With r²SCAN with spin–orbit coupling + Boltzmann transport with a constant relaxation time, we obtain for hexagonal BaZnGe [P6_3/mmc] (r2SCAN-relaxed structure) (remark: the same calculation in r2SCAN missed its lab check on Hall coefficients for a constant mean free path; the mean Hall coefficient's sign depends on the scattering that is assumed; so anisotropic that a polycrystal's value can lie far from the mean) a low-field ordinary Hall constant at 295 K for a field applied along the a direction (positive if hole-like) of -11.1 ×10⁻¹⁰ m³/C, a low-field ordinary Hall coefficient RH at 295 K for B ∥ c of 77.8 ×10⁻¹⁰ m³/C and an orientationally averaged weak-field ordinary Hall coefficient at 295 K of 18.6 ×10⁻¹⁰ m³/C.
Calculations on the solute element Si at the (0001)-oriented free surface of hexagonal ruthenium [P6_3/mmc] (unreconstructed vicinal (01-19) surface with alternating A and B steps, mean terrace width 10.5 Å, close-packed B step (triangular microfacet), Si adatom at a terrace hcp site, one Si per 8.1 Å of step length) with PBEsol yield a vertical distance above the unrelaxed terrace plane of 1.65 Å and a shortest silicon-ruthenium distance of 2.35 Å.
Calculations on a ruthenium dopant on a hafnium site (RuHf) in m-hafnium oxide (charge -1, spin 1/2, about C1 symmetry, nucleus: Ru with 6 O at 1.99 to 2.23 Å, part of the defect and with the most spin) with r²SCAN on HSE06 geometries yield a Voronoi atomic spin population ρ of 0.845 electrons.
With PBE0-D3(BJ)/SMD//B3LYP-D4, we obtain for the aqueous cleavage of the Si-F bond of Si(OH)3-F by water (helped by F⁻) (associative attack at 1 molar etchant, with 3 more water molecules included explicitly) (remark: this method missed its lab check; the vibrations don't confirm a saddle) a Gibbs energy ΔG of transition state 2 (transfer of hydrogen) relative to the infinitely separated reactants at 25 °C of 34.2 kJ/mol.
With DD-PBE0 on HSE06 geometries, we obtain for hydrogen in an interstitial position complexed with a nitrogen dopant on an oxygen site (H_i–N_O) in monoclinic zirconia (charge -1, spin 1/2, on the O site with 3 Zr at a mean 2.09 Å, about C1 symmetry, nucleus: Zr with 7 O at 2.03 to 2.30 Å, 3.97 Å from the atom with the most spin) (remark: hardly checked against measurements for such a metal; this charge is never the stable one; much of the isotropic part may be the PAW potential's error; the isotropic part is numerically unsure by about 3 MHz; the orbital term is left out, and may be large; the isotropic part lacks core polarization) an isotropic component of the ⁹¹Zr hyperfine tensor of 5.18 MHz.
Calculations on the reaction O-SiMe3* + SiH2Cl2 → O-SiH2Cl* + SiMe3Cl (inhibitor's displacement; following O-H* + SiMe3(NMe2) → O-SiMe3* + HNMe2; the grafted Si is bonded to one O of the surface) on low-cristobalite SiO2(101) with 4.9 single silanol groups per square nanometre (1.63 nm² supercell) with transition-state theory on HSE06-D3(BJ)//r²SCAN+rVV10 (remark: not checked against measurements) yield a log10 of the rate coefficient in s⁻¹ for crossing the barrier out of the adsorbed state at 300 °C of -9.7 and a log10 of the rate coefficient in s⁻¹ for crossing the barrier out of the adsorbed state at 400 °C of -6.7.
Calculations on sulfur outdiffusion at the rhodium (111) surface (sulfur at 1.8 atoms per nm², moving from its lowest energy minimum at depths of 2.15 to 4.3 Å to its lowest at depths up to 2.15 Å) with r²SCAN+rVV10 on rescaled rev-vdW-DF2 geometries (remark: not checked against measurements; the slab may have a lower magnetic state; the saddle leads to a state with a displaced host atom) yield a zero-point-exclusive overall barrier height of 0.77 eV.
With r²SCAN + transition-state theory, we obtain for H interstitial in low-density amorphous InGaZnO4 (5.53 g/cm³) (168-atom supercell, sample 4) (remark: a learned potential made the glass; not checked against measurements) a H/D diffusivity ratio, DH/DD, at 100 °C of 2.0, a H/D diffusivity ratio, DH/DD, at 200 °C of 1.7, a H/D diffusivity ratio, DH/DD, at 300 °C of 1.5 and a H/D diffusivity ratio, DH/DD, at 400 °C of 1.4.